Calculated properties

Compound, Space group, Method, Result, expt.
IrSn2, "Fm-3m, no. 225", HSE06, cell parameter a 6.343 Å, "a = 6.34 Å (fluorite, 298 K)"
YNi2B2C, I4/mmm, PBE, longitudinal elastic wave velocity 6.82 km/s; shear-wave speed 3.51 km/s; T_Debye 523 K, "Debye temperature = 525 K (300 K, from elastic constants, RVS)"
Rh2FeSn, I4/mmm, vdW-DF3-opt2, E_f -0.26 eV/atom, -
α-titanium silicon carbide, -, PBEsol, bulk modulus B0 197 GPa, "bulk modulus = 185.6 GPa (polycrystal, 298 K, resonant ultrasound spectroscopy)"